Calculations on Mg4TeSe3 in R3m with r2SCAN+rVV10 yield a calculated smallest valence-to-conduction band separation at the same k-point of 2.17 eV. With DFT-HSE06, we obtain for CsAsCl₄ in Pbcm a calculated smallest valence-to-conduction band separation at the same k-point of 4.29 eV.